Formula	Symmetry	Case	Theory	Remark	Effective mass of electrons [m0]	experiment
LaLuO3	R-3c	at 16 GPa	PBEsol	-	0.73	-
barium titanate	#221	lattice fixed to that of SrTiO3	PBEsol	-	0.53	BaTiO3 (P4mm): electron mass = 6.5 m_e (n-type)
GeSi2N4	#6	ε_biax = -0.75% in the (010) plane	GFN1-xTB (tight binding)	doubtful	1.38	-
Tl2Ga2SSe3	#156	-	r2SCAN+D3(BJ)-ATM	-	0.09	-
Ga2Al3P3As2	#160	(0001) in-plane biaxial strain of +1.5%, no out-of-plane cell relaxation	PBEsol+D3	-	0.11	-
NaLaSn2O6	#121	-	mBJ	-	0.38	-
SnGe3TeSe3	#6	-	LDA	-	0.21	-
Cs2In2Br3F3	#160	ε_biax = +1.2% in the (0001) plane	PBE	-	0.63	-
InBN2	#189	-	rev-vdW-DF2	-	0.27	-
WMoS3Se	#156	ε_biax = +2.4% in the (0001) plane	GFN1-xTB (tight binding)	doubtful: it relaxed to a cell whose proportions differ from the given one's by over 8%	0.88	-
orthorhombic calcium bromide	-	uniaxial strain ∥ [010]: +0.5%	PBEsol	-	0.78	-
PbZnSe2	R3m	-	PBEsol	-	0.43	-
BeMg3Hg3S7	R3m	+1.5% biaxial strain in the (0001) plane, other dimensions held	LDA	-	0.11	-
MgZnO2	Cm	+1.2% uniaxial strain along [010]	r2SCAN	-	0.30	-
In3GaS4	P3m1	-	PBE+D3(BJ)	-	0.15	-
GaAlO3	#31	ε_biax = -0.5% in the (001) plane	PBEsol	-	0.39	-
titanium orthosilicate	#65	-	PBE	-	0.83	-
Li2TaAsO6	#146	-	PBEsol	-	0.73	-
W4Se3Te5	#156	-	LDA	-	0.48	-
WMoS4	#187	(0001) in-plane biaxial strain of +2.4%, no out-of-plane cell relaxation	PBE+D3(BJ)	-	0.62	-
InGa7Se8	P3m1	+2.4% shear strain between [1-100] and [0001]	PBE+D3(BJ)	-	0.10	-
Ba2InTaO6	P4/mmm	-1.5% biaxial strain in the (110) plane, other dimensions held	PBEsol	doubtful	0.44	-
Ca2PbO4	Pbam	-	r2SCAN+D3(BJ)	-	0.39	-
Pb3Ge2Te5	#166	-	LDA	-	0.10	-
Hf3ZrO8	#25	ε_biax = -1.5% in the (010) plane	r2SCAN+rVV10	-	1.01	-
BaSnHfTiO6	#216	-	PBEsol	-	0.67	-
SnZnO2	#99	-	LDA	doubtful	0.33	-
ottemannite tin sesquisulfide	-	[010]–[001] shear strain: +0.75%	PBE	doubtful	0.51	-
Ba2ZrTiO6	Amm2	+2.25% shear strain between [010] and [100]	PBE+U	-	0.67	-
Li8GeO6	#148	lattice fixed to that of Li8SnO6	PBEsol	-	0.57	-
germanium selenide	-	freestanding sheet, uniaxially strained in-plane by +1.6%, normal to a shortest lattice vector	PBEsol	doubtful: the k-points may have missed a band edge, or a crossing of bands	0.31	-
InAl3N4	#8	-	PBEsol	-	0.24	-